First-principles data

Crystal	Case	Functional	Remark	Pt 4f7/2 binding energy (referenced to the Fermi level, calibrated to one measured line) [eV]	XPS chemical shift of Pt 4f7/2 from the substrate component [eV]
bare Pt(111)	surface Pt atom (bonded to H and 9 Pt, and to Ge of the adsorbate; 0.1 Å above the adsorbate-free surface's top heavy atom; one of 3 alike) beside reacted GeH4 (split into GeH (on Pt) and 3 × H (on Pt)), coverage 0.94 per nm²	PBEsol ΔSCF on r²SCAN+rVV10 geometries	its lab check passed, but had no case like this; other products may be lower	71.47	0.40